Simulation summary

Crystal  Symmetry  Case  Theory  Remark  Result
F6 Pd1 Rb2  Fm-3m  Li interstitial defect  r2SCAN with HSE06 band edges  further charges may be stable; Its formation energy is below zero at every Fermi level, so either the crystal takes up this defect in bulk, or a competing phase that would limit it isn't listed  number of unpaired electrons (q = +1) 0.00; number of unpaired electrons (q = 0) 1
Cu2 S2 Se1 Si1  Imm2  F at the Se position  r2SCAN with HSE06 band edges  -  ε(+/−) − Ev 0.59 eV; Ec − ε(+/−) 0.68 eV